Calculated properties

- Ag2 Al1 In1 Sc4 (R-3m), neutral silver-on-scandium antisite defect (next to 4 Ag, 3 Al, 1 In and 6 Sc), 32-atom cell, from the pure elements: PBEsol defect formation energy 0.8 eV
- C2 Fe1 Y2 (C2/m), neutral carbon-site vacancy (next to 2 Fe), 30-atom cell, from the pure elements: PET-OMat-S (machine-learned potential) defect formation energy 1.4 eV
- Ti2 V5 W5 (P3m1), neutral tungsten-on-titanium antisite defect (14-fold site), 36-atom cell, from the pure elements: PBEsol defect formation energy -0.2 eV
- Rh1 Y3 Zn2 (P4/mmm), neutral zinc-on-yttrium antisite defect (14-fold site), 24-atom cell, from the pure elements: LDA (remark: doubtful: it includes the strain energy of another functional's geometry) defect formation energy 1.6 eV
- Al1 Ga2 In4 P7 (R3m), neutral aluminum-on-gallium antisite defect (site 1 of 2), 42-atom cell, from the pure elements: r²SCAN defect formation energy -0.5 eV
- Ga3 Rh4 Sc1 (Pmmm), neutral carbon interstitial, 32-atom cell, from the pure elements: PET-MAD-S 1.6 (machine-learned potential) defect formation energy 3.1 eV
- Nb3 Sn2 V4 (P-3m1), neutral vanadium-site vacancy (next to 1 V), 36-atom cell, from the pure elements: PBEsol defect formation energy 1.4 eV
- In2Al5As4Sb3 (Cm), neutral As-on-Al antisite (site 4 of 5), 42-atom cell, from the pure elements: MACE-MPA-0 (machine-learned potential) defect formation energy 1.7 eV
- Al3 Ti2 Zn1 (P6_3/mmc), neutral aluminum-on-zinc antisite defect, 36-atom cell, from the pure elements: r²SCAN defect formation energy -0.1 eV
- Hf4 S6 Se4 Zr1 (P3m1), neutral zirconium-on-hafnium antisite defect (site 2 of 4), 45-atom cell, from the pure elements: HSE06+D3(BJ) (remark: doubtful: it includes the strain energy of another functional's geometry) defect formation energy 0.0 eV
- Ge2 I6 Mg1 (P-1), neutral magnesium self-interstitial, 36-atom cell, from the pure elements: rVV10 defect formation energy 0.4 eV
- Cu2 Pd1 Y3 (P4/mmm), neutral copper-site vacancy, 24-atom cell, from the pure elements: PBEsol defect formation energy 1.0 eV
- As3 Ga6 N1 P2 (C2), neutral arsenic self-interstitial, 36-atom cell, from the pure elements: MACE-MPA-0 (machine-learned potential) defect formation energy 1.9 eV
- CsAgC2 (P42/mmc), neutral O interstitial, 32-atom cell, from the pure elements: r²SCAN+rVV10 defect formation energy -1.8 eV
- Co1 Cu2 Zr1 (I4/mmm), neutral cobalt-on-copper antisite defect, 36-atom cell, from the pure elements: PBEsol defect formation energy 0.0 eV
- CrTi3C2N2 (P4mm), neutral C vacancy (next to 1 Cr and 5 Ti), 32-atom cell, from the pure elements: PET-OMat-S (machine-learned potential) defect formation energy 0.6 eV